Simulation summary

WC predicts that TaNb3 [Fm-3m] (remark: doubtful: it includes the strain energy of another functional's geometry) has a ΔE_mix vs. Im-3m Ta and Im-3m Nb of -0.557 meV/atom.